First-principles data

formula	functional	remark	ballistic-limit conductance per cross-sectional area, current crossing the (001) plane [×10¹⁵ S/m²]	ballistic-limit conductance per cross-sectional area, current crossing the (110) plane [×10¹⁵ S/m²]	ballistic-limit conductance per cross-sectional area, current crossing the (111) plane [×10¹⁵ S/m²]	orientation-averaged ballistic conductance per unit area [×10¹⁵ S/m²]
L12 ScAl3	r2SCAN (VASP)	not checked against measurements	0.585	0.567	0.536	0.571